compound  case  functional  remark  reaction energy at infinite separation of the adsorbed species [eV]
the reaction Al(CH3)3F* → Al(CH3)3* + F* on Mo(321)  -  r²SCAN+rVV10//rev-vdW-DF2  this method puts whole depositions too far uphill; a bond is so stretched that an adsorbate may be little more than its pieces  -0.94
HCOOH* decomposition to HCOO* + H* over Ru(0001) in the presence of coadsorbed ethylcyclopentadienyl (EtCp) at 1.9 nm⁻²  1.59 nm² cell  optB88-vdW//rev-vdW-DF2  not checked against measurements  -1.27